crystal, symmetry, case, theory, remark, cell spin magnetic moment [Bohr magnetons], largest local magnetic moment (spin contribution) [Bohr magnetons]
TeSe5, C2, "neutral Te vacancy, 36-atom cell", PBEsol, doubtful, 0.289, 0.048
Ag₂CuPO₄, P1, "Vac_{Ag}⁰ center (5-fold site), supercell of 32 atoms", LDA+U, -, 1, 0.328
Mg₂CdSe₃, Cc, "P_{Se} center (site 2 of 3), 1 in every 18 substituted", HLE17, -, 0.994, 0.367
strontium aluminum niobate (Sr₂AlNbO₆), Fm3̄m, "Fe_{Al} center, 1 in every 4 substituted", r2SCAN, -, 5, 4.037